Task: estimate the r2SCAN+rVV10 result for YCuAlP [P4/nmm].
Answer: ΔHf -0.78 eV atom⁻¹